ScGaO3 in C2/m by PBEsol (remark: doubtful: it includes the strain energy of another functional's geometry) -> formation energy -2.73 eV/atom
SrZrO3 in P4mm by PBE -> formation energy -3.26 eV/atom [measured: SrZrO3 (Pnma): formation enthalpy = -1767.3 kJ/mol (298 K)]
AgNaO in P4/mmm by SevenNet-0 (machine-learned potential) -> formation energy -0.76 eV/atom
ScSb2S4I in P4/mmm by PET-MAD-S 1.6 (machine-learned potential) -> formation energy -0.72 eV/atom
ZrTi2O6 in C2 by r2SCAN (remark: doubtful: it includes the strain energy of another functional's geometry) -> formation energy -3.29 eV/atom
Zr4TiN5 in C2/m by PBE -> formation energy -1.73 eV/atom
Cd4Te3S in Cm by PET-OMat-S+D3(BJ) (machine-learned potential) -> formation energy -0.41 eV/atom
InSc2AlO6 in R3 by MACE-MPA-0 (machine-learned potential) -> formation energy -3.02 eV/atom